Computed values

Within harmonic transition-state theory on rev-vdW-DF2, the reaction Ir(MeCp)(chd)* → Ir(chd)* + (MeCp)* on Ir(111) precovered with 5.6 NH per nm² (1.61 nm² cell, chd: 1,3-cyclohexadiene) (remark: this method missed its lab check on clean surfaces' barriers; the layer has a lower arrangement that the search missed; the search may have missed a lower arrangement of the layer; DFT didn't follow the whole path; may be too fast, as any rise to the separated fragments isn't counted) is found to have a log10 of the forward rate constant in s⁻¹ (200 °C) of -6.3, a log10 of the forward rate constant in s⁻¹ (300 °C) of -2.8, a log10 of the forward rate constant in s⁻¹ (400 °C) of -0.3 and a log10 of the reaction probability per collision from the gas (300 °C, if the layer doesn't block it) of -12.5.
Within HSE06, an O vacancy near the interface of monoclinic ZrO2(001) on amorphous SiO2 (3.5 Å into the monoclinic ZrO2 from interface 2, at a site bonded to 3 Zr) (remark: one site in one model; the defect moves or rebonds away from this site; a nearby site is lower; a lower state of another sort isn't counted; this method missed its lab check; includes rebonding) is found to have a vertical level above valence band of monoclinic ZrO2 (charge +2 to +1) of 4.83 eV, a vertical level above valence band of monoclinic ZrO2 (charge +1 to +2) of 2.32 eV and a mass-weighted displacement ΔQ between the charge states (+2/+1) of 10.3 amu^½ Å.
The reaction Mg(C5H5)2(g) + NH2* → NH(MgC5H5)* + C5H6(g) (exchange with a surface group; the two bonds swap partners) at a surface Ga atom on H-terminated GaN(0001) apart from the reaction site (3/4 ML H, with an H-terminated Ga neighbour, 1.05 nm² supercell) was studied in RPBE//r2SCAN+rVV10 (remark: not checked against measurements; the surface rearranged as it relaxed), where its reverse barrier (largest rise from a minimum to a saddle) equals 1.10 eV.
Within HSE06 on r2SCAN geometries, O1 Zn1 (P63mc) (wurtzite, uniaxial strain perpendicular to the (10-10) plane, in-plane lattice parameters fixed) (remark: not checked against measurements) is found to have an ideal strength in uniaxial strain (estimated at r2SCAN's peak strain) of 24.6 GPa.